Computed values

Calculations on Ga2B2AsPSb2 (Pm) with DFT (PBE) yield an energy of formation of 0.17 eV per atom.